## orthorhombic hafnium zirconium aluminum carbide Hf5ZrAl2C2 (space group Amm2, orthorhombic)
HSE results
remark: doubtful: it includes the strain energy of another functional's geometry
ΔE_mix vs. Cmcm Zr3AlC and Cmcm Hf3AlC: -0.217 meV per atom